{"compound": "I(ads) on NbSi₂(10-12) (Si termination, Nb precoverage 16.9 nm⁻²)", "system": "1.53 nm² of surface per periodic cell", "method": "r²SCAN+rVV10//rev-vdW-DF2", "remark": "the same calculation in rev-vdW-DF2 missed its lab check on clean surfaces; the surface itself rearranges; the layer rearranges into a lower form than its reference; the layer is metastable", "adsorption energy (negative values indicate binding) [eV]": -4.49, "change in adsorption energy relative to the clean surface (positive = weaker binding) [eV]": -1.61}
{"compound": "clean GaAs(110) with adsorbed W(CO)₆", "system": "adsorbed without dissociation, 0.74/nm²", "method": "RPBE-D3//r²SCAN+rVV10", "remark": "the same calculation in r2SCAN+rVV10 missed its lab check", "E_ads (negative for stable adsorption) [eV]": -0.46}
{"compound": "atomic I adsorbed on Si-terminated tetragonal WSi₂(112) precovered with 5.6 I per nm²", "system": "1.24 nm² of surface per periodic cell", "method": "rev-vdW-DF2", "remark": "this method missed its lab check on clean surfaces; the surface itself rearranges; the layer rearranges into a higher form than its reference, and a lower one may exist; the layer has a lower arrangement that the search missed; may include a further rebuilding of the surface", "adsorption energy (negative values indicate binding) [eV]": -1.65, "change in adsorption energy relative to the clean surface (positive = weaker binding) [eV]": 1.10}
{"compound": "Ru(acac)2(CO)2 adsorbed on Al/Ru-terminated RuAl(110)", "system": "acac: acetylacetonate", "method": "optB88-vdW//rev-vdW-DF2", "remark": "the same calculation in rev-vdW-DF2 missed its lab check", "adsorption energy (negative values indicate binding) [eV]": -3.01, "ΔE_form (ref. Ru(s), CH₄(g), H₂O(g), H₂(g)) [eV]": 10.77}